Calculated properties

At the r2SCAN level, MnSb$_{3}$ (space group Im$\bar{3}$, #204) shows a volume of 26 Å3/atom.

According to r2SCAN, pyrochlore Pr$_{2}$Zr$_{2}$O$_{7}$(111) (remark: may be polar) has an E$_{surf}$ of 1.6 J/m².

According to r2SCAN, Co$_{4}$Al$_{3}$Si (space group Im$\bar{3}$m, #229) has a site magnetic moment (max.) of 0.72 μ_B, a μ$_{0M}$ of 0.00 T, an abs((N_↑ − N_↓)/(N_↑ + N_↓)) at E$_{F}$ of 0.00 % and an energy by which FM order is favored over the best competing order of -11 meV per magnetic atom.

At the r2SCAN level, Cu$_{32}$O (space group Pm$\bar{3}$m, #221) (NM calculation) shows a density ρ of 9.02 g/cm^3, a cohesive energy of 3.86 eV/atom and a total density of states (TDOS) at E$_{F}$ of 0.286 per eV per atom.

At the r2SCAN level, 6H-perovskite Ba$_{3}$InRu$_{2}$O$_{9}$(10$\bar{1}$0) shows an E$_{surf}$ of 0.9 J/m².

At the r2SCAN level, Ti2Ta3B6 (space group Amm2) shows a volume of 10 Å3/atom.

At the r2SCAN level, Ti$_{4}$As$_{2}$O$_{11}$ (space group C2/c, #15) shows a density ρ of 4.12 g/cm^3, a decomposition energy (negative if stable) of 31 meV/atom and a cohesive energy of 5.97 eV/atom.

At the the study of doping limits (r2SCAN, against HSE06's band edges) level, AgZnInTe3 (space group Cm) shows an E$_{C}$ − E$_{F}$ at the n-type doping limit of 0.169 eV and a p-type Fermi-level pinning energy above the valence-band maximum of -0.07 eV.

At the HSE06 level, ordered Ba$_{0.5}$Ca$_{0.5}$Te$_{2}$ (space group P4/nbm, #125) shows a theoretical bandgap energy of 0.8 eV.

According to HSE06, AlTaO$_{4}$ (space group C2/m, #12) has a theoretical smallest direct band-gap energy E$_{g}$,dir of 6.12 eV and a theoretical fundamental gap including spin–orbit effects of 5.78 eV.

According to r2SCAN+rVV10, Pr$_{3}$NbO$_{4}$Cl$_{6}$(10$\bar{1}$0) (space group P6$_{3}$/m, #176) (remark: 4f levels left out) has an electron affinity at the semilocal level of 5.14 eV and a semilocal ionisation potential IP = E$_{vac}$ − E$_{V}$ of 8.73 eV.

At the r2SCAN+rVV10 level, RbTlSe$_{3}$ (space group Cmc2$_{1}$, #36) shows a magnetic moment of 0.0 Bohr magnetons per atom.

At the r2SCAN level, Ba$_{2}$PtO$_{3}$ (space group Imm2, #44) shows a rigidity modulus of 46 GPa and an elastic modulus (E) of 120 GPa.

At the r2SCAN level, Fe$_{6}$Ga$_{2}$Al(11$\bar{2}$0) (space group P$\bar{3}$m1, #164) (remark: perhaps lowered by a distortion) shows an E$_{surf}$ of 1.6 J/m².

At the r2SCAN level, HfNb$_{2}$Mo (space group Fm$\bar{3}$m, #225) shows a rigidity modulus of 36 GPa and an elastic modulus (E) of 102 GPa.

According to r2SCAN+rVV10, Ba8Ag7SnTe8F8 (space group F222) (remark: the magnetic order is undecided) has a magnetic moment of 0.0 Bohr magnetons per atom.